r2SCAN on r2SCAN+rVV10 geometries gives an S atom (in CH3O3S; bonded to 3 O and C; accepting an H bond from O) of the adsorbed product of the step OH* + MeSO3H → O3SMe* + H2O on hydroxylated rutile SnO2(110) with 4.7 terminal and 4.7 bridging OH per nm² (coverage 0.78 per nm²) (remark: the product may have lower forms) a ground-state QTAIM charge of S of 3.21 e, a Bader charge on core-ionised S, counting the hole's positive charge of 2.39 e and a number of electrons gained by the adsorbate on core-hole formation from Bader analysis, which overestimates the charge transfer of 0.15.